Calculations on the reaction BuCHCH2 → C6H11* + H* (by C-H scission; BuCHCH2 = 1-hexene) on pristine Mo(110) (1.12 nm² supercell, gas pressure 10 Pa) with transition-state theory on rev-vdW-DF2//r²SCAN+rVV10 (remark: this method missed its lab check on sticking probabilities) yield an Arrhenius activation energy for reaction from the adsorbed state (250 °C) of 0.34 eV, a log10 of the rate constant from the adsorbed state in s⁻¹ at 250 °C of 9.8, a base-10 logarithm of the reverse rate coefficient in s⁻¹ at 250 °C of 3.8 and a log10 of the fraction of impinging molecules that react at 250 °C of 0.0. Calculations on the surface reaction SiClI₃* → SiClI₂* + I* on the Ni-terminated δ-Ni₂Si(100) surface (axes b < a < c) with RPBE//rev-vdW-DF2 (remark: the saddle has no imaginary mode on a rigid slab; the barrier may be too low, as DFT didn't follow the whole path; the saddle is mainly another motion than the bond's breaking) yield an activation energy (Ea) relative to the adsorbed reactant state of 0.06 eV and a saddle-point energy with respect to the gaseous reactant of -0.49 eV. With transition-state theory on rev-vdW-DF2//r²SCAN+rVV10, we obtain for the etch step (*Ge)2(*GeH)GeH + HF(g) + H2O(g) → (*Ge)2GeHF + *GeH2 + H2O(g) (HF breaking the Ge-Ge dimer bond, with H2O as the proton's relay) on Ge(100)-(2×1):H with one H per dimer atom (cell area 1.28 nm²) (remark: r2SCAN+rVV10 missed its lab check on barriers) a log10 of the rate constant in s⁻¹ for reaction from the adsorbed state at 25 °C of -9.4, a log10 of the rate constant in s⁻¹ for reaction from the adsorbed state at 250 °C of -0.3 and a log10 of the rate constant in s⁻¹ for reaction from the adsorbed state at 600 °C of 4.4. Calculations on hexagonal Ga1 N1 in No. 186 (hexagonal wurtzite, shear plane (101̄0), shear direction [0001], cell otherwise free to deform) with RPBE (remark: not checked against measurements; in r2SCAN an instability sets in before the peak; the crystal gives way abruptly) yield a γ_eng at τ_peak of 32.4 %.